With GGA-PBEsol, we obtain for SrCaSb(100) (space group I4/mmm) (film thickness 4.8 Å) an electron affinity of 2.24 eV.

With r2SCAN+D3(BJ)-ATM, we obtain for Ag substituting for Si in Ba3SiO5 (space group I4/mcm) (1 in 4) a total spin moment ms of the cell of 1 μ_B and a maximum site-projected spin moment of 0.241 μ_B.